PdAuZn (I4mm, tetragonal); r²SCAN+rVV10; density of states within about 0.2 eV of the Fermi energy: 0.303 states/eV per atom; ⟨v_F⟩: 8.742 10⁵ m/s